Calculated properties

Compound & Space group & Functional & Remark & Energy relative to the composition-weighted average of CsNa$_{2}$SbSe$_{4}$ and CsNa$_{2}$SbS$_{4}$ in their I$\bar{4}$2m forms [meV/atom] \\
\hline
CsNa$_{2}$SbSe$_{2}$S$_{2}$ & Fmm2, orthorhombic & SOGGA11 & doubtful: it includes the strain energy of another functional's geometry & 13.97 \\